First-principles data

At the r2SCAN+rVV10 level, Mg3TeSe2 in Imm2 shows a volume of 28.3 Å³/atom.

At the r2SCAN with independent particles and HSE06's gap, where absorption reaches 1 per μm level, RbZn4As3 in P4/mmm, tetragonal (gap: HSE06, wavelength: 589, thickness: 500) shows a photon energy at which absorption reaches 1 per μm of 1.73 eV.

According to DFT (r2SCAN), Cr2WMoO8 in C2, monoclinic has a largest atomic moment of 2.49 μB, a magnetisation of 0.00 T and a lead of parallel spins over the best other order of -4 meV per magnetic atom.

At the hybrid DFT (HSE06) level, HgSb2O6 in P-31m, trigonal shows a volume of 13.3 Å³/atom.